First-principles data

We ran r2SCAN+rVV10 on orthorhombic ZnCdSb$_{4}$ (space group P2$_{1}$2$_{1}$2$_{1}$, no. 19) and found that its bulk modulus K is 43 GPa.
We ran Boltzmann equation in PET-MAD, on a structure that the potential relaxed and DFT didn't on tetragonal AgAlTe$_{2}$ (silver aluminum telluride) (space group I$\bar{4}$2d, no. 122) (temperature: 300) and found that its average κ$_{L}$ at 300 K (MLIP, BTE) is 2.36 W m-1 K-1, its κ$_{ph}$ at 300 K along the most thermally conductive direction, from the BTE using a machine learning potential (MLP) is 2.43 W m-1 K-1, its smallest principal value of the MLIP-based BTE lattice thermal conductivity tensor at 300 K is 2.23 W m-1 K-1, its lattice thermal conductivity anisotropy ratio κ$_{max}$/κ$_{min}$ at 300 K (BTE, machine-learned potential) is 1.09, its MLIP-BTE average κ$_{lat}$ at 300 K with no isotope scattering is 2.37 W m-1 K-1 and its mean frequency-normalised phonon linewidth at 300 K from MLIP-based Boltzmann transport is 1.83 %.
When orthorhombic Ge$_{2}$Si (space group Cmcm, no. 63) is calculated with r2SCAN meta-GGA, the crystal density is 4.11 g/cm³, the signed distance to the hull of all other phases (positive above) is 115 meV atom⁻¹ and the E$_{coh}$ per atom is 4.03 eV/atom.
When orthorhombic RhCoZnO$_{4}$ (space group Imma, no. 74) is calculated with r2SCAN meta-GGA, the enthalpy of formation is -1.31 eV/atom.